## Y₃MnAl₃SiGe (P-6, #174)
TM results
remark: doubtful: it includes the strain energy of another functional's geometry
energy of mixing ΔE_mix (reference states: Y₃MnAl₃Si₂ and Y₃MnAl₃Ge₂, both in space group P-62m): 0.207 meV per atom